Crystal	Space group	Case	Method	Remark	Result
Cl<sub>6</sub>Cs<sub>2</sub>Pb(10-10)	No. 164	6.3 Å thick film	DFT-LDA	-	electron affinity 4.8 eV
Rb2NiBr4Cl2	I4/mmm	Pt substituting for Ni, 1 in 4	SevenNet-0 (machine-learned potential)	doubtful: it relaxed to a cell whose proportions differ from the given one's by over 8%	substitution energy -0.9 eV
SSc(10-10)	No. 194	9.2 Å thick film	SCAN+rVV10	doubtful: it includes the strain energy of another functional's geometry	surface energy 1.1 J/m2
UPd2Al3	P6/mmm	neutral antisite Pd on the U sublattice, calculated in a cell of 36 atoms	DFT-LDA	not the ground state	density of states within about 0.4 eV of the Fermi level 1.283 states/eV per atom; spin polarisation near the Fermi level 57.60 %; net spin moment of the cell 10.37 μB; largest spin moment on one atom 1.916 μB